Simulation summary

optB88-vdW//r2SCAN+rVV10 predicts that the reaction Ru(EtCp)* + H2 → RuH* + EtCpH on amorphous WO3 with 4.1 OH per nm² (a model of tungsten's native oxide), carrying the product of O-H* + Ru(EtCp)(dmpd) → O-Ru(EtCp)* + Hdmpd (1.46 nm² cell) (remark: not checked against measurements; one patch of a glass that a learned potential made; the precursor's own reaction is doubtful) has a reaction energy (from the separated reactants to the adsorbed products) of 0.08 eV and a reaction energy (from the separated reactants to the separated products, with the surface annealed) of 2.60 eV.
optB88-vdW//r2SCAN+rVV10 predicts that the reaction C2H5S* → C2H5* + S* at a full inhibitor layer of diethyl disulfide (bound by Et2S2 → 2 C2H5S*; 2.7 per nm²) on bare copper(111) (1.48 nm² cell) (remark: r2SCAN+rVV10 missed its lab check on layers' densities and losses; the products may lie far above their lowest places) has a reaction energy (to the adsorbed products) of 0.43 eV.
rev-vdW-DF2//r2SCAN+rVV10 predicts that the reaction Hf(NMe2)4 → C8H23HfN4* + H* (by C-H scission; Hf(NMe2)4 = tetrakis(dimethylamido)hafnium) at a full inhibitor layer of butyl(dimethylamino)dimethylsilane (bound by SiMe2(nBu)(NMe2) → SiC8H20N* + ½ H2; 1.9 per nm²), less one molecule per cell, on bare ruthenium(0001) (1.57 nm² cell) (remark: not checked against measurements; a higher saddle may lie on the way; an unconfirmed saddle; the inhibitors move aside, over an unknown barrier) has a transition-state energy (relative to the separated reactants) of -1.51 eV, an activation barrier (from the adsorbed state) of 0.25 eV and a shift of the transition-state energy by the inhibitor (inhibited less uninhibited surface, each at its best site) of 1.32 eV.
transition-state theory on rev-vdW-DF2//r2SCAN+rVV10 predicts that the reaction AlHMe2 → C2H6Al* + H* (by C-H scission, on the surface's metal atoms; AlHMe2 = hydridodimethylaluminium) at a full inhibitor layer of butanethiol (bound by BuSH → C4H9S* + ½ H2; 5.6 per nm²) on clean (100) surface of TiN (1.78 nm² cell, gas at 10 Pa) (remark: not checked against measurements; an unconfirmed saddle; assumes that the H is carried off; its electronic state is in doubt; other bonds change too; the inhibitors move aside, over an unknown barrier; the reference layer relaxed to a lower form; with estimated vibrations) has a log10 of the net rate per site in s⁻¹, ignoring competing reactions (150 °C) of -24.6, a log10 of the net rate per site in s⁻¹, ignoring competing reactions (250 °C) of -20.4 and a log10 of the net rate per site in s⁻¹, ignoring competing reactions (350 °C) of -17.5.
transition-state theory on optB88-vdW//r2SCAN+rVV10 gives the reaction O-H* + InMe3 → O-InMe2* + CH4 (InMe3 = trimethylindium) at a full inhibitor layer of aniline (bound by aniline + OH* → C6H6N* + H2O; 4.5 per nm²), less one molecule per cell, on a-Al₂O₃ with an OH site density of 7.2 sites/nm² (1.11 nm² cell, gas at 10 Pa) (remark: not checked against measurements; one patch of a glass that a learned potential made; the slab has a lower form; with estimated vibrations) a log10 of the net rate per site in s⁻¹, ignoring competing reactions (150 °C) of -5.5, a log10 of the net rate per site in s⁻¹, ignoring competing reactions (250 °C) of -5.1 and a log10 of the net rate per site in s⁻¹, ignoring competing reactions (350 °C) of -4.8.
transition-state theory on optB88-vdW//r2SCAN+rVV10 predicts that the reaction Mo(CO)6 → Mo(CO)5* + CO* at a full inhibitor layer of bis(dimethylamino)dimethylsilane (bound by SiMe2(NMe2)2 → SiC6H17N2* + ½ H2; 2.0 per nm²) on bare Mo(110) (1.54 nm² cell, gas at 10 Pa) (remark: not checked against measurements; from a constrained structure, not a true saddle; the inhibitors move aside, over an unknown barrier; the top may be a constrained point on the way into the layer; with estimated vibrations) has a log10 of the rate constant of the reaction from the adsorbed state in s⁻¹ (250 °C) of 2.5, a log10 of the reverse rate constant in s⁻¹ (250 °C) of -15.0 and a log10 of the reaction probability per collision (250 °C) of -8.7.
transition-state theory on optB88-vdW//r2SCAN+rVV10 predicts that HfCl4 adsorbed on dried a-SiO₂ substrate with strained Si exposed at the surface and free OH at 1.4 groups/nm² (1.45 nm² cell, gas at 10 Pa) (remark: not checked against measurements; one patch of a glass that a learned potential made; the slab has a lower form) has a log10 of the equilibrium fractional coverage by the intact molecule, ignoring reactions (250 °C) of -2.0.
HSE06-D3(BJ)//r2SCAN+rVV10 gives a full inhibitor layer of ethanol (bound by EtOH + OH* → C2H5O* + H2O) on native oxide of Co metal (wurtzite CoO(0001) model, 5.7 bridging OH groups per nm²) (1.40 nm² cell, 5.7 molecules per nm²) (remark: r2SCAN+rVV10 missed its lab check on layers' densities and losses) a mean reaction energy per molecule of -0.03 eV.
rev-vdW-DF2//r2SCAN+rVV10 gives the reaction O-H* + Hf(NEtMe)4 → O-Hf(NEtMe)3* + HNEtMe (Hf(NEtMe)4 = tetrakis(ethylmethylamido)hafnium) at a full inhibitor layer of ethanol (bound by EtOH + OH* → C2H5O* + H2O; 5.9 per nm²), less one molecule per cell, on a-HfO₂ with an OH site density of 6.7 sites/nm² (1.19 nm² cell) (remark: not checked against measurements; crowded by its periodic images; one patch of a glass that a learned potential made) an activation barrier (from the adsorbed state) of 2.52 eV.
rev-vdW-DF2//r2SCAN+rVV10 predicts that the reaction MoF6 → MoF5* + F* at a full inhibitor layer of butylphosphonic acid (bound by BuPO3H2 → PC4H10O3* + ½ H2; 5.4 per nm²) on bare W(110) (1.48 nm² cell) (remark: not checked against measurements; from a constrained structure, not a true saddle; the inhibitors move aside, over an unknown barrier; the top may be a constrained point on the way into the layer) has a transition-state energy (relative to the separated reactants) of 0.42 eV and a shift of the transition-state energy by the inhibitor (inhibited less uninhibited surface, each at its best site) of 3.03 eV.
optB88-vdW//r2SCAN+rVV10 predicts that the reaction [C2H5O]* + HfCl4 → Cl* + [C2H5O]HfCl3 at a full inhibitor layer of ethanol (bound by EtOH → C2H5O* + ½ H2; 7.8 per nm²) on bare c-TaN(100) (distorted) (1.54 nm² cell) (remark: not checked against measurements; a structure isn't fully relaxed; from a constrained structure, not a true saddle; its electronic state is in doubt; the ideal slab's distortion is peculiar to this cell) has a transition-state energy (relative to the separated reactants) of 4.36 eV and an activation barrier (from the adsorbed state) of 4.84 eV.
transition-state theory on rev-vdW-DF2//r2SCAN+rVV10 (no better than guessing on published processes) gives the initial uptake of RuO4 with no inhibitor on pristine Ta(110) compared to a-SiO₂ with a surface OH density of 4.1 per nm² (precursor at 10 Pa) (remark: this method missed its lab check on sticking probabilities; first steps on ideal surfaces, not a film's selectivity; one patch of a glass that a learned potential made; the limits are for a further step that takes 1 s or no time; the slab has a lower form; this approach missed its lab check on selectivity; uptake on Ta(110) may be too high) a lower limit of log10 of the uptake rate on Ta(110) over that on SiO2 (150 °C) of 12.2, a lower limit of log10 of the uptake rate on Ta(110) over that on SiO2 (250 °C) of 10.7, a lower limit of log10 of the uptake rate on Ta(110) over that on SiO2 (350 °C) of 9.6, a upper limit of log10 of the uptake rate on Ta(110) over that on SiO2 (150 °C) of 24.7, a upper limit of log10 of the uptake rate on Ta(110) over that on SiO2 (250 °C) of 23.1 and a upper limit of log10 of the uptake rate on Ta(110) over that on SiO2 (350 °C) of 21.9.